Calculated properties

With GGA-PBEsol, we obtain for Pd₅AgAu₂ (Cmmm) an incompressibility of 185 GPa.
With SevenNet-0 (machine-learned potential), we obtain for CrZn₇Ir (Imm2) an incompressibility of 91 GPa.
With GGA-PBEsol, we obtain for Na₂LaYTe₃S (Pm) an incompressibility of 29 GPa.
Calculations on Be₆NiO₈ (Fm3̄m) with GGA-PBEsol yield an incompressibility of 219 GPa.